Q: What does PBEsol at r2SCAN's lattice give for an O–O defect pair (O_C–O_C) in 4H-silicon carbide (P6₃mc) (4H structure, charge state +2, defect point group C1)?
A: The average O–Si bond length (3 bonds) for the defect O atom closer to its nearest Si is 1.813 Å and the avg. O–Si separation (3 Si neighbours, O of the defect more distant from its closest Si) is 1.862 Å.